When Cl6INb3Se in P3m1 is calculated with r2SCAN+rVV10, the conduction-band density-of-states effective mass is 6.3 mₑ, the conduction band effective density of states Nc at 300 K is 4e+20 cm⁻³, the E_CB2 − E_CB1 is 0.65 eV, the hole effective mass is 7.8 mₑ, the valence-band density-of-states effective mass is 12 mₑ and the 300 K effective density of valence-band states NV is 1e+21 cm⁻³. When Na2Mn2(C2O4)(SO3)2·2H2O in C2/c is calculated with r2SCAN+U+rVV10, the conduction-band density-of-states effective mass is 13 mₑ, the conduction band effective density of states Nc at 300 K is 1.2e+21 cm⁻³, the energy separation to the next conduction band of the same spin is 0.00 eV, the hole effective mass is 23 mₑ, the valence-band density-of-states effective mass is 11 mₑ and the 300 K effective density of valence-band states NV is 9.4e+20 cm⁻³.